Computed values

At the r²SCAN with the coupling to phonons level, Ir3Be2Si in P-3m1 shows a Sommerfeld coefficient γ in r2SCAN of 2.24 mJ/(mol K²).
At the HSE06 hybrid DFT level, YP3 in R-3m shows a calculated least direct gap of 1.00 eV.